{"compound": "cristobalite-like GeSe2", "space_group": "I-42d, tetragonal", "system": "Cu-on-Ge substitution, dopant-favourable growth limit, (Δμ_Cu, Δμ_Ge) = (-0.5, -0.9) eV with respect to the elements", "method": "r²SCAN+rVV10 with HSE06 band edges", "remark": "not checked against measurements", "formation energy with Fermi level at valence band top (charge +3) [eV]": 1.64, "formation energy with Fermi level at valence band top (charge +2) [eV]": 1.31, "formation energy with Fermi level at valence band top (charge +1) [eV]": 1.56, "formation energy with Fermi level at valence band top (charge 0) [eV]": 1.81, "formation energy with Fermi level at valence band top (charge -1) [eV]": 2.59, "formation energy with Fermi level at valence band top (charge -2) [eV]": 3.88}
{"compound": "HfZrO4", "space_group": "P21", "system": "Ca on Hf's site, an ordered alloy, in the growth that favours it most, with chemical potentials relative to the elements of -5.74 eV for Ca and -9.21 eV for Hf", "method": "r²SCAN with HSE06 band edges + a polaron self-interaction correction", "remark": "not checked against measurements", "formation energy with Fermi level at valence band top (charge -1) [eV]": 4.36}
{"compound": "orthorhombic Sb2Se3", "space_group": "Pnma", "system": "interstitial Mo, with the pure elements as reservoirs", "method": "DFT-HSE06", "remark": "a lower state may be missing; an unsure finite-size correction; a hybrid suits this metal reservoir poorly; not checked against measurements", "formation energy with Fermi level at valence band top (charge +6) [eV]": -2.02}
{"compound": "magnesium cadmium telluride (Mg3CdTe4)", "space_group": "P-43m, cubic", "system": "Sb-on-Te substitution, ordered alloy, under the most favorable growth conditions for the defect, Δμ_Sb = 0 eV and Δμ_Te = -0.87 eV relative to the elemental phases", "method": "r²SCAN+rVV10 with HSE06 band edges", "remark": "the defect may not keep this charge in a larger cell; an unsure finite-size correction; not checked against measurements", "formation energy with Fermi level at valence band top (charge +5) [eV]": 1.82, "formation energy with Fermi level at valence band top (charge +4) [eV]": 1.47}